LAK on r²SCAN geometries run on low-density non-crystalline InGaZnO4 (mass density 5.24 g/cm³), Zn atom (bonded to 5 O; 3.84 Å from the defect) at an O vacancy (charge +2; the missing O was bonded to 2 In, 1 Ga and 1 Zn; nearest metals Zn at 1.9 Å, Ga at 2.0 Å, In at 2.3 Å, In at 3.1 Å and In at 3.6 Å) (remark: such values missed their lab check; a learned potential made the glass; includes a lasting rearrangement of the glass) finished: QCC C_Q for Zn-67 = 8.3 MHz